Calculated properties

Task: estimate the DFT (r2SCAN) result for Cs2K2TeO5 in P42/mnm (at 300 K).
Answer: median mean free path Λ of thermal energy carriers 8.7 nm, median group velocity v<sub>g</sub> of the heat carriers 1.6 km s⁻¹ and median heat-carrier lifetime 5.3 ps

Task: estimate the r²SCAN + spin-orbit coupling result for electron carriers in TaCl<sub>4</sub> in C2/m (remark: The undoped crystal's own electrons and holes change the coefficient by 10 μV/K or more up to 10¹⁸ per cm³ at 900 K, and the second set's often at heavier doping and lower temperature too. Those values hang on the gap, and on giving electrons and holes the same relaxation time. r2SCAN usually makes a gap too narrow. HSE06 gives these bands a gap of 2.09 eV).
Answer: thermopower at 900 K for a doping level of 1e+18 cm⁻³ -729 uV/K, thermopower at 900 K for a doping level of 1e+19 cm⁻³ -542 uV/K, thermopower at 900 K for a doping level of 1e+20 cm⁻³ -344 uV/K and thermopower at 900 K for a doping level of 1e+21 cm⁻³ -145 uV/K

Q: What does r²SCAN+U and HSE06 give for Zn<sub>3</sub>MnFe<sub>8</sub>O<sub>16</sub> in P-4m2?
A: The centre of the most intense infrared absorption band is 315 cm^-1, the IR intensity of the most intense mode is 8418 km/mol, the sum of infrared (IR) band intensities is 22110 km/mol and the ω<sub>LO</sub>,max is 635 cm^-1.

Task: estimate the DFT (r2SCAN) result for BaCuP in P-6m2 (at T = 600 K).
Answer: median mean free path Λ of thermal energy carriers 18 nm, median group velocity v<sub>g</sub> of the heat carriers 2.4 km s⁻¹ and median heat-carrier lifetime 6.8 ps

Q: What does HSE06 + spin-orbit coupling give for electron carriers in ordered Hf<sub>0.75</sub>Zr<sub>0.25</sub>O<sub>2</sub> in P1?
A: The thermopower at 900 K for a doping level of 1e+18 cm⁻³ is -814 uV/K, the thermopower at 900 K for a doping level of 1e+19 cm⁻³ is -616 uV/K, the thermopower at 900 K for a doping level of 1e+20 cm⁻³ is -418 uV/K and the thermopower at 900 K for a doping level of 1e+21 cm⁻³ is -227 uV/K.

Q: What does r²SCAN+U and HSE06 give for CoSbAsO<sub>6</sub> in P-31c?
A: The centre of the most intense infrared absorption band is 538 cm^-1, the IR intensity of the most intense mode is 2564 km/mol, the sum of infrared (IR) band intensities is 5946 km/mol and the ω<sub>LO</sub>,max is 745 cm^-1.

Task: estimate the r²SCAN and HSE06 result for Bi2MgRuO6 in P21/c.
Answer: high-frequency dielectric constant 6.37, ionic contribution to the dielectric constant 33.5, refr. index 2.52, birefringence Δn 0.175, sub-gap reflectivity R 0.187 and electronic polarizability 19.0 Å³ per formula unit

Q: What does r²SCAN + spin-orbit coupling give for SrAg<sub>2</sub>SnSe<sub>2</sub>S<sub>2</sub> in C2 (remark: The undoped crystal's own electrons and holes change the coefficient by 10 μV/K or more up to 10¹⁸ per cm³ at 600 K and up to 10¹⁹ at 900 K, and the second set's often at heavier doping and lower temperature too. Those values hang on the gap, and on giving electrons and holes the same relaxation time. r2SCAN usually makes a gap too narrow. HSE06 gives these bands a gap of 0.83 eV)?
A: The intrinsic thermopower along the most conductive direction at 300 K is -171 uV/K, the intrinsic thermopower along the most conductive direction at 600 K is -99 uV/K, the intrinsic thermopower along the most conductive direction at 900 K is -58 uV/K, the intrinsic Seebeck coefficient along the second most conductive axis at 300 K is 67 uV/K, the intrinsic Seebeck coefficient along the second most conductive axis at 600 K is 67 uV/K and the intrinsic Seebeck coefficient along the second most conductive axis at 900 K is 87 uV/K.

Task: estimate the DFT (r2SCAN) result for Sr7Hf(BO3)6 in R-3.
Answer: centre of the most intense infrared absorption band 1155 cm^-1, IR intensity of the most intense mode 6701 km/mol, sum of infrared (IR) band intensities 24577 km/mol and ω<sub>LO</sub>,max 1390 cm^-1

Task: estimate the DFT (r2SCAN) result for La<sub>2</sub>Ru<sub>3</sub>RhGe<sub>4</sub> in P-4m2.
Answer: electron-phonon coupling strength 0.28, percentage of the electron-phonon coupling constant λ from the three lowest branches 20 %, superconducting T<sub>c</sub> 0.00 K, anisotropic superconducting transition temperature 0.00 K, renormalized Sommerfeld coefficient γ<sub>0</sub>(1 + λ<sub>ep</sub>) 12 mJ/(K² mol of formula units) and density of states at the Fermi level for both spins 0.40 per eV per atom

Q: What does DFT (r2SCAN) give for MnInCrS<sub>4</sub> in Imma (at T = 300 K)?
A: The frequency at 50% cumulative lattice thermal conductivity for 100 nm grains is 62 cm^-1 and the frequency at 90% cumulative lattice thermal conductivity for 100 nm grains is 203 cm^-1.

Task: estimate the DFT (r2SCAN) result for ScRuGa<sub>3</sub> in Pm-3m.
Answer: T<sub>c</sub> using a Morel–Anderson pseudopotential μ* of 0.10 0.00 K and T<sub>c</sub> using a Morel–Anderson pseudopotential μ* of 0.16 0.00 K

Task: estimate the r²SCAN and r²SCAN+rVV10 result for ordered Hg<sub>0.25</sub>Cd<sub>0.75</sub>Te in P-4m2.
Answer: ω<sub>LO</sub>,max 163 cm^-1

Task: estimate the HSE06 + spin-orbit coupling result for holes in the valence band of Y<sub>2</sub>OS<sub>2</sub> in P2<sub>1</sub>/c.
Answer: highest power factor normalised by the relaxation time at 300 K 7.0 ×10¹⁰ W/(m K² s), highest power factor normalised by the relaxation time at 600 K 18 ×10¹⁰ W/(m K² s) and highest power factor normalised by the relaxation time at 900 K 29 ×10¹⁰ W/(m K² s)

Q: What does DFT (r2SCAN) give for Li<sub>3</sub>AlH<sub>6</sub> in R-3 (at T = 300 K)?
A: The third-order anharmonic force in classically sampled thermal configurations as a percent of the harmonic force is 20, the four-phonon share of heat-carrying phonon scattering in per cent is 7 and the percentage of κ<sub>lat</sub> carried by phonon coherences is 10.

Task: estimate the DFT (r2SCAN) result for AlN in R3m.
Answer: rms vibrational amplitude of aluminum along a single axis at T = 0 K 0.041 Å and rms vibrational amplitude of nitrogen along a single axis at T = 0 K 0.047 Å

Q: What does r²SCAN+U give for GdTi<sub>2</sub>O<sub>5</sub> in Pbam?
A: The rms displacement of O along the a axis at 298 K is 0.091 Å, the b-axis RMS displacement of O at 298 K is 0.086 Å and the u<sub>rms</sub> of O along c at 298 K is 0.075 Å.

Task: estimate the DFT (r2SCAN) result for PbZrO<sub>4</sub> in I4<sub>1</sub>md.
Answer: rms vibrational amplitude of lead along a single axis at T = 0 K 0.028 Å, rms vibrational amplitude of zirconium along a single axis at T = 0 K 0.035 Å and rms vibrational amplitude of oxygen along a single axis at T = 0 K 0.058 Å

Q: What does DFT (r2SCAN) give for MgAlCrS<sub>4</sub> in Imma?
A: The rms vibrational amplitude of magnesium along a single axis at T = 0 K is 0.055 Å, the rms vibrational amplitude of aluminum along a single axis at T = 0 K is 0.052 Å, the rms vibrational amplitude of chromium along a single axis at T = 0 K is 0.042 Å and the rms vibrational amplitude of sulfur along a single axis at T = 0 K is 0.049 Å.

Q: What does r²SCAN + spin-orbit coupling give for NaCl-type DySb (remark: The undoped crystal's own electrons and holes change the coefficient by 10 μV/K or more up to 10²¹ per cm³ at 300 K, up to 10²¹ at 600 K and up to 10²¹ at 900 K, and the second set's often at heavier doping and lower temperature too. Those values, of which some even have their sign reversed, hang on the overlap, and on giving electrons and holes the same relaxation time. r2SCAN can close a real gap. In the DFT code and without spin-orbit coupling, HSE06 gives these bands no gap)?
A: The intrinsic Seebeck coefficient at 300 K with DOS scattering is -4 uV/K, the intrinsic Seebeck coefficient at 600 K with DOS scattering is -6 uV/K and the intrinsic Seebeck coefficient at 900 K with DOS scattering is -8 uV/K.

Q: What does DFT (r2SCAN) give for Ba<sub>2</sub>InO<sub>3</sub>Br in P4/nmm?
A: The u<sub>rms</sub> of Br along c at 298 K is 0.127 Å and the 298 K rms displacement ⟨u_⊥c²⟩^(1/2) of bromine atoms is 0.106 Å.

Task: estimate the r²SCAN+U result for BaSrMnWO6 in F-43m, #216.
Answer: E above hull 19 meV atom⁻¹ and calculated density 6.89 g/cm^3

Task: estimate the hybrid DFT (HSE06) result for CaMoO4 in C2/m.
Answer: high-frequency dielectric constant 2.85, refr. index 1.69, birefringence Δn 0.021, sub-gap reflectivity R 0.065 and electronic polarizability 9.13 Å³ per formula unit
When CaMoO4 (powellite, I41/a) is measured, the size of the birefringence is 0.011 (at 589 nm). When CaMoO4 (powellite, tetragonal, I41/a) is measured, the refractive index is 1.974 (at 589 nm).

Q: What does r²SCAN and r²SCAN+rVV10 give for In<sub>2</sub>SnSe<sub>5</sub> in P1?
A: The max. EO coefficient r<sub>ij</sub> is 14.6 pm/V, the maximum electro-optic figure of merit n³r is 265 pm/V and the maximum n³r/ε with ε along the applied field is 24.3 pm/V.

Q: What does DFT (r2SCAN) give for HgWO<sub>4</sub> in C2/c?
A: The E above hull is 0.0 meV atom⁻¹, the energy of cohesion is 5.00 eV per atom, the calculated density is 9.07 g/cm^3 and the formation energy with SOC is -1.691 eV per atom.
When it is measured, the density is 9.212 g/cm³ (monoclinic) and the formation enthalpy is -937 kJ/mol (298 K).

Task: estimate the r²SCAN + spin-orbit coupling result for holes in the valence band of Ag<sub>2</sub>CdZn<sub>3</sub>Ga<sub>2</sub>S<sub>8</sub> in P1.
Answer: thermopower at 600 K for a doping level of 1e+18 cm⁻³ 690 uV/K, thermopower at 600 K for a doping level of 1e+19 cm⁻³ 493 uV/K, thermopower at 600 K for a doping level of 1e+20 cm⁻³ 300 uV/K and thermopower at 600 K for a doping level of 1e+21 cm⁻³ 131 uV/K

Q: What does HSE06 + spin-orbit coupling give for Ba<sub>4</sub>AsPO in Cmcm?
A: The intrinsic Seebeck coefficient at 600 K with DOS scattering is -713 uV/K and the intrinsic Seebeck coefficient at 900 K with DOS scattering is -584 uV/K.

Task: estimate the HSE06 + spin-orbit coupling result for holes in the valence band of X2-Lu<sub>2</sub>SiO<sub>5</sub> in C2/c.
Answer: thermopower at 600 K for a doping level of 1e+18 cm⁻³ 760 uV/K, thermopower at 600 K for a doping level of 1e+19 cm⁻³ 562 uV/K, thermopower at 600 K for a doping level of 1e+20 cm⁻³ 362 uV/K and thermopower at 600 K for a doping level of 1e+21 cm⁻³ 154 uV/K

Q: What does DFT (r2SCAN) give for Cu<sub>3</sub>VSe<sub>2</sub>S<sub>2</sub> in Cmm2 (at T = 600 K)?
A: The phonon thermal conductivity (κ<sub>ph</sub>) is 3.7 W/(m·K), the κ<sub>L</sub> (isotopically pure) is 3.7 W/(m·K), the κ<sub>L</sub> at 100 nm grain size is 2.3 W/(m·K), the lattice heat diffusivity is 1.9 mm²/s, the C<sub>V</sub> per unit volume is 1.96 MJ/(m³ K) and the heat-capacity-weighted mean anharmonic linewidth relative to frequency (%) is 3.8.

Q: What does r²SCAN+rVV10 give for BeCdSn2As4 in I-42m (at 600 K)?
A: The frequency at 50% cumulative lattice thermal conductivity for 100 nm grains is 56 cm^-1 and the frequency at 90% cumulative lattice thermal conductivity for 100 nm grains is 113 cm^-1.

Q: What does r²SCAN+rVV10 give for Sr2ZnAsP in Cmc21?
A: The mean vibrational wavenumber of the Sr sublattice is 121 cm^-1, the mean vibrational wavenumber of the Zn sublattice is 124 cm^-1, the mean vibrational wavenumber of the As sublattice is 142 cm^-1 and the mean vibrational wavenumber of the P sublattice is 236 cm^-1.

Task: estimate the HSE06 + spin-orbit coupling result for holes in the valence band of Sr<sub>2</sub>NF in Fd-3m (remark: The holes are so heavy that they may hop rather than move in bands, which the calculation assumes).
Answer: thermopower at 300 K for a doping level of 1e+18 cm⁻³ 788 uV/K, thermopower at 300 K for a doping level of 1e+19 cm⁻³ 590 uV/K, thermopower at 300 K for a doping level of 1e+20 cm⁻³ 392 uV/K and thermopower at 300 K for a doping level of 1e+21 cm⁻³ 195 uV/K